Calculated properties

- solid Al2(C6H14NO)2(tBu)4 (C6H14NO has SMILES CC(C)(C)NCC[O-]), molecular crystal, space group P21/c, 2 formula units per primitive cell, hypothetical packing copied from the Ga analogue: rev-vdW-DF2 mean Al-O bond length 1.877 Å, mean Al-C bond length 2.022 Å, shortest intermolecular H-H contact 2.14 Å, shortest intermolecular C-H contact 2.83 Å, shortest intermolecular C-C contact 3.55 Å